First-principles data

1. L12 Cu3Pd (Pm-3m), +2% biaxial strain in the (001) plane: WC+SOC DOS near EF (about ±0.2 eV) 0.368 states/eV per atom
2. ordered Sb0.5PAs0.5Ga (Imm2): PBEsol DOS near EF (about ±0.2 eV) 0.166 states/eV per atom